First-principles data

According to G0W0 from r2SCAN, monoclinic Hg2As3Br (space group No. 15) (start: r²SCAN) has a least direct gap by G0W0 from r2SCAN of 1.88 eV and an excess of the least direct gap over the band gap by G0W0 from r2SCAN of 0.31 eV.